DFT results

diamond cubic Si, interstitial vanadium next to gold on a lattice site, charge +1, spin 1/2, about C2v symmetry, nucleus: Au with 4 Si at 2.40 to 2.46 Å and 1 V at 2.75 Å, part of the defect, 2.75 Å from the atom with the most spin by r2SCAN on HSE06 geometries (remark: transition-metal guests' couplings missed their lab check; the ground state is unsure; may be spin-contaminated; rough, as it's sensitive to the k-mesh; the orbital term is left out, and may be large) → isotropic ¹⁹⁷Au hyperfine coupling a 50.5 MHz, axial ¹⁹⁷Au hyperfine coupling b (A∥ = a + 2b) -11.5 MHz